| formula | space group | system | method | remark | result |
|---|---|---|---|---|---|
| hexagonal ScGaO3 | P63cm | 600 K | DFT-r2SCAN | - | median mean free path Λ of thermal energy carriers 25 nm; median v_g of heat-carrying phonons 4.1 km s⁻¹; κ-weighted median phonon relaxation time 5.6 ps |
| cubic BaPdSi | P213 | - | DFT-r2SCAN | - | λ_e-ph 0.18; Σλ_ν/λ for the three lowest phonon branches (ν = 1–3) 13 %; critical temperature for superconductivity 0.00 K; anisotropic superconducting transition temperature 0.00 K; phonon-enhanced Sommerfeld coefficient 1.8 mJ/(K² mol of formula units); spin-summed density of states at the Fermi energy 0.22 per eV per atom |
| monoclinic IrBi2 | P21/c | conduction electrons | r2SCAN with spin–orbit coupling | The undoped crystal's own electrons and holes change the coefficient by 10 μV/K or more up to 10¹⁹ per cm³ at 300 K, up to 10²⁰ at 600 K and up to 10²⁰ at 900 K, and the second set's often at heavier doping and lower temperature too. Those values, of which some even have their sign reversed, hang on the overlap, and on giving electrons and holes the same relaxation time. HSE06 gives these bands a gap of 0.07 eV | thermopower at room temperature for a doping level of 1e+18 cm⁻³ 22 μV/K; thermopower at room temperature for a doping level of 1e+19 cm⁻³ -4 μV/K; thermopower at room temperature for a doping level of 1e+20 cm⁻³ -71 μV/K; thermopower at room temperature for a doping level of 1e+21 cm⁻³ -45 μV/K |
| double perovskite K2NaAlH6 | - | - | DFT-r2SCAN | - | average self-force constant of K 38 N/m; average self-force constant of Na 45 N/m; average self-force constant of Al 221 N/m; average self-force constant of H 59 N/m |
| LiZnSb | F-43m | - | DFT-r2SCAN | - | one-dimensional r.m.s. amplitude of vibration of lithium atoms at 0 K 0.096 Å; one-dimensional r.m.s. amplitude of vibration of zinc atoms at 0 K 0.051 Å; one-dimensional r.m.s. amplitude of vibration of antimony atoms at 0 K 0.040 Å |
| trigonal BaAg2Se2 | P-3m1 | - | HSE06 with spin–orbit coupling | - | intrinsic carrier concentration at 900 K 2.1e+15 cm^-3 |
| Sr2ScGaS5 | Cmc21 | - | DFT-r2SCAN | - | highest electromechanical coupling k² in the thickness-shear mode 0.5 %; maximum e_31,f 0.22 C m⁻²; (e_31,f²/ε)_max 0.43 GPa |
| monoclinic dicopper tin trisulfide | - | - | DFT-r2SCAN | - | average self-force constant of Cu 60 N/m; average self-force constant of Sn 187 N/m; average self-force constant of S 137 N/m |